Simulation summary

A neutral In vacancy defect (VIn) (site 4 of 5) in In5GaAs6 [P3m1, #156] (cell size N_atoms = 36) was studied in DFT-PBEsol, where its calculated gap between filled and empty levels equals 0.000 eV.
Rh3NiAl4 [P4/mmm, #123] was studied in DFT-r2SCAN, where its lattice constant a equals 2.967 Å and its lattice constant c equals 11.69 Å.